| Formula | Space group | System | Theory | Remark | Result |
|---|---|---|---|---|---|
| WSi2 | I4/mmm | Bi on Si's site | PBEsol on r²SCAN geometries | not checked against measurements; may not be converged with the cell's size | solution energy (against bulk Bi and bulk Si) 4.48 eV |
| Mo$_3$Si | Pm-3n | copper replacing silicon ($\mathrm{Cu_{Si}}$) | RPBE on r²SCAN geometries | not checked against measurements | solution energy (against bulk Cu and bulk Si) 1.43 eV |
| Mo$_3$Al | Pm-3n | niobium replacing molybdenum ($\mathrm{Nb_{Mo}}$), rich limits set by the pure elements or spontaneous vacancies, ignoring other compounds | optB86b-vdW on r²SCAN geometries | not checked against measurements | solution energy (Mo-rich, Nb from bulk Nb) -0.15 eV; solution energy (Al-rich, Nb from bulk Nb) -0.45 eV |
| IrO$_2$ | P4$_2$/mnm | platinum interstitial ($\mathrm{Pt_{i}}$) | optB86b-vdW on r²SCAN geometries | not checked against measurements | solution energy (against bulk Pt) 6.18 eV |
| Ta | P4$_2$/mnm | substitutional silver impurity ($\mathrm{Ag_{Ta}}$), the lowest of the inequivalent sites | PBEsol on r²SCAN geometries | not checked against measurements | solution energy (against bulk Ag) 0.55 eV |
| MoC | P-6m2 | cadmium interstitial ($\mathrm{Cd_{i}}$) | optB86b-vdW on r²SCAN geometries | not checked against measurements; it pushes an atom of C off its site | solution energy (against bulk Cd) 11.92 eV |
| an extra Fe atom in amorphous Al2O3 | - | charge +1, Fermi level at mid-gap, mean over cells' lowest sites | PBEsol on r²SCAN geometries | not checked against measurements; a learned potential made the glass | solution energy (against bulk Fe) 2.29 eV; solution energy (against a free Fe atom) -3.37 eV |
| an extra Ge atom in silicon-rich hydrogenated amorphous silicon nitride (SiN:H) with 13% H | - | charge +1, Fermi level at mid-gap, mean over cells' lowest sites | DD-PBE0 on r²SCAN geometries | not checked against measurements; the glass is a bond-switching model; an electronic state is unsure | solution energy (against a free Ge atom) -1.30 eV |
| NiSi | Pnma | antimony replacing nickel ($\mathrm{Sb_{Ni}}$), rich limits set by the pure elements or spontaneous vacancies, ignoring other compounds | RPBE on r²SCAN geometries | not checked against measurements | solution energy (Ni-rich, Sb from bulk Sb) 4.78 eV; solution energy (Si-rich, Sb from bulk Sb) 3.85 eV |
| RuAl | Pm-3m | hafnium replacing aluminum ($\mathrm{Hf_{Al}}$), rich limits set by the pure elements or spontaneous vacancies, ignoring other compounds | RPBE on r²SCAN geometries | not checked against measurements | solution energy (Ru-rich, Hf from bulk Hf) -1.51 eV; solution energy (Al-rich, Hf from bulk Hf) -0.24 eV |
| TiAl$_3$ | I4/mmm | I bound to the Al vacancy, the lowest of the inequivalent Al sites, I next to 4 Ti and 8 Al, including the vacancy's formation, I taken from I2 gas, removed Al referred to the pure element | PBEsol on rescaled r²SCAN geometries | not checked against measurements | solution energy (without zero-point energy) 1.61 eV; solution energy (with zero-point energy from r2SCAN) 1.63 eV |
| an extra Ni atom in amorphous silicon oxycarbide with 9% C and no H | - | charge +2, Fermi level at mid-gap, mean over cells' lowest sites | r²SCAN+rVV10 on r²SCAN geometries | not checked against measurements; the glass is a bond-switching model | solution energy (against bulk Ni) 3.97 eV; solution energy (against a free Ni atom) -0.88 eV |